Task: estimate the DFT-r2SCAN result for the (100) surface of MnNi₆Ge (manganese nickel germanide) (space group P4/mmm).
Answer: surface energy per unit area 2.09 J/m2